Computed values

At the r2SCAN+D3(BJ) level, Br substituting for Se (site 1 of 4) in TaWS2Se2 in Pm (1 in 8) shows a substitution energy E_sub of 0.70 eV.

According to DFT (PBEsol), As incorporated on the P sublattice in Ag2CuPSe4 in I-4, tetragonal (1/5 substitution) has a substitution energy E_sub of 0.27 eV.

At the PET-OMat-S (machine-learned potential) level, W incorporated on the Pd sublattice in MoSi2-type Ti2Pd in I4/mmm, tetragonal (1/9 substitution) shows a substitution energy E_sub of 1.39 eV.

According to DFT (r2SCAN), Mo substituting for Ti in TiIrRhIn in I-4m2 (1 in 8) has a substitution energy E_sub of 2.62 eV.

At the DFT (r2SCAN) level, Te incorporated on the S sublattice (4-fold site) in MgS2O7 in P-1, triclinic (1/8 substitution) shows a substitution energy E_sub of 3.35 eV.

At the PET-MAD-S 1.6 (machine-learned potential) level, Ti incorporated on the Nb sublattice in Nb2Pt9Au in P4/mmm, tetragonal (1/8 substitution) shows a substitution energy E_sub of -1.04 eV.

At the r2SCAN+D4 level, Cu substituting for Zn in Mg2Cd2ZnS5 in Cm (1 in 5) (remark: doubtful: it includes the strain energy of another functional's geometry) shows a substitution energy E_sub of 2.07 eV.

According to DFT (r2SCAN), Zr substituting for Mo in MoAl5 in R-3c (1 in 8) has a substitution energy E_sub of 0.14 eV.

According to r2SCAN+D3(BJ)-ATM, Sb incorporated on the Sn sublattice in HfPd9Sn2 in P4/mmm, tetragonal (1/4 substitution) has a substitution energy E_sub of 0.55 eV.

At the MACE-MPA-0 (machine-learned potential) level, Ru incorporated on the Fe sublattice (site 1 of 2) in β-FeSi2 (1/8 substitution) shows a substitution energy E_sub of -0.07 eV.

According to r2SCAN+D3(BJ)-ATM, Hg incorporated on the B sublattice (site 1 of 2) in ordered In0.5Al1.5BAs3 in P1, triclinic (1/4 substitution) (remark: doubtful: a reported test of magnetic order or of stability may not show what is said of it) has a substitution energy E_sub of -0.68 eV.

According to hybrid DFT (HSE06), Al substituting for Sn in SnGe4SSe4 in R3m (1 in 4) (remark: doubtful: it includes the strain energy of another functional's geometry) has a substitution energy E_sub of -0.26 eV.